Computed values

Within PBE0-D3(BJ)//ωB97X-D3(BJ), cleavage of the RuI(CO)4–I bond in gas-phase RuI2(CO)4 (remark: not checked against measurements) is found to have a bond cleavage energy at 0 K of 2.15 eV.

cleavage of the BClI–I bond in gas-phase BClI2 was studied in ωB97M-V//ωB97X-D3(BJ) (remark: not checked against measurements), where its bond cleavage energy at 0 K equals 3.37 eV.